DFT results

compound, case, method, remark, κ_lat at room temperature with defect-induced IFC changes alone (defect mass set to zero) [W m⁻¹ K⁻¹]
3C-CSi, "hydrogen interstitial (H_i), 1×10²⁰ cm⁻³ of defects in the -1 charge state, neglecting phonon-carrier scattering", PBEsol (partly with r2SCAN force constants) + T-matrix and Boltzmann transport, the same calculation in r2SCAN missed its lab check on dopants that give free carriers; the defect's scattering is probably a little low; may not be converged in the phonon mesh, 324